| formula | symmetry | theory | remark | alloy formation enthalpy from the Cmc21 parent compounds SiSe and SiS [meV per atom] |
|---|---|---|---|---|
| Si4Se3S | P1 | LDA | doubtful: it includes the strain energy of another functional's geometry | 3.031 |